CrCoPt2 (P4/mmm) was studied in DFT-r2SCAN, where its minimum optical phonon frequency ω_min at the Γ point (imaginary modes negative) equals 108.6 cm^-1.
Zr3N2 (#166) (pressurized to 1.5 GPa) was studied in DFT-r2SCAN (remark: without LO-TO splitting), where its maximum zone-center phonon frequency (no LO-TO splitting) equals 488 cm^-1.